PtNiSi2, film, in (010) orientation,, about 12 Å thick (on the ordered crystal's own axes), with Ir for the outermost Pt
functional: DFT (r2SCAN)
density of states within about 0.2 eV of the Fermi level: 0.343 states/eV per atom

ScSbTe3 [P2/m, monoclinic], two-dimensional (2D) nanosheet, 3 layers
functional: PBE+D3(BJ)
remark: doubtful: the gap is so narrow that the bands may be inverted
hole mass (harmonic mean over directions): 0.430 m_e

GeSiN2O [P21, monoclinic], neutral vacant oxygen site (Va_O), 30-atom cell, from the pure elements
functional: DFT-PBEsol
remark: doubtful
formation energy: 4.4 eV

Ga3AlO6 [R3, rhombohedral], neutral vacant oxygen site (Va_O) (site 2 of 2), 40-atom cell, from the pure elements
functional: DFT (LDA)
remark: doubtful: it includes the strain energy of another functional's geometry
formation energy: 5.9 eV

Ge3Si3N8 [P-6, hexagonal], oxygen incorporated on the nitrogen sublattice (O_N) (next to 3 Ge), 1 in 16
functional: SevenNet-0 (machine-learned potential)
substitution energy: -1.8 eV

(11-20)-oriented CdZnO2 surface [P3m1, trigonal], 6.8 Å film
functional: DFT-PBEsol
calculated band gap: 0.9 eV

(010)-oriented NbTaSi2 surface [Amm2, orthorhombic], 8.2 Å film
functional: RPBE
remark: doubtful: it includes the strain energy of another functional's geometry
surface energy: 2.0 J/m2

W3MoS4Te4 [P3m1, trigonal], neutral sulfur-on-tungsten antisite (S_W) (site 2 of 3), 36-atom cell
functional: DFT (r2SCAN)
remark: doubtful
net spin moment of the cell: 0.478 μB
largest spin moment on one atom: 0.132 μB

rutile TiO2, neutral vacant oxygen site (Va_O), 24-atom cell, O-rich
functional: DFT-PBEsol
formation energy: 4.9 eV

Sn3GeF8 [C2]
functional: PET-MAD-S 1.6 (machine-learned potential)
bulk modulus: 15 GPa

Cu3Au-type Pt3Mn
functional: DFT-PBE
magnetic moment: 1.1 μB/atom
experiment: saturation moment per atom = 1.03 μB (Cu3Au type, 77 K)

K3SbS4 [I-43m], (001) surface, 15.3 Å film
functional: DFT-PBEsol
mean distance to the nearest neighbour: 2.647 Å
distance between the film's outermost nuclei: 14.05 Å
shortest distance between two atoms: 2.342 Å

(110)-oriented zinc-blende CdTe surface [F-43m, cubic], 9.1 Å film
functional: DFT (LDA)
surface energy: 0.3 J/m2

wurtzite CdS [P63mc], (11-20) surface, 6.3 Å film
functional: DFT-PBEsol
calculated band gap: 2.2 eV
experiment: bulk CdS (P63mc): band gap = 2.41 eV

Sb2Se2Te [R-3m, rhombohedral], two-dimensional (2D) nanosheet, 1 layer
functional: PBE+D3
electron affinity: 4.7 eV

ThCd2, film, in (11-20) orientation,, about 8 Å thick, with Zr for the outermost Th
functional: DFT-PBEsol
density of states within about 0.2 eV of the Fermi level: 1.395 states/eV per atom

HfTiSn2O8 [Imm2, orthorhombic]
functional: DFT-PBE
hole mass (harmonic mean over directions): 1.842 m_e
energy of mixing from HfTi3O8 and HfSn3O8 in the Immm structure: 26.06 meV/atom

(100)-oriented ThAgPO surface [P4/nmm, tetragonal], 9.9 Å film
functional: DFT (r2SCAN)
electron affinity: 3.1 eV

PdNiSi [P31m, trigonal], copper incorporated on the silicon sublattice (Cu_Si) (next to 3 Ni and 6 Pd), 1 in 9
functional: optB88-vdW
remark: doubtful: it includes the strain energy of another functional's geometry
substitution energy: 1.5 eV

Ge2SiC3 [Cm, monoclinic], indium incorporated on the germanium sublattice (In_Ge) (3-fold site), 1 in 12
functional: PET-MAD-S 1.6 (machine-learned potential)
substitution energy: 1.2 eV

(010)-oriented InAl2P3 surface [Imm2, orthorhombic], 11.9 Å film
functional: PBE+D3(BJ)
calculated smallest direct gap: 1.733 eV

HfSiC2 [R3m, rhombohedral], neutral silicon-on-hafnium antisite (Si_Hf), 28-atom cell, from the pure elements
functional: DFT (LDA)
remark: doubtful: it includes the strain energy of another functional's geometry
formation energy: 0.6 eV

(11-20)-oriented ScAl3N4 surface [P3m1, trigonal], 6.4 Å film
functional: hybrid DFT (HSE06)
ionization potential: 5.8 eV

WCuAl4 [Cmme, orthorhombic], iron incorporated on the copper sublattice (Fe_Cu), 1 in 6
functional: DFT-PBE
remark: doubtful: it includes the strain energy of another functional's geometry
substitution energy: -0.7 eV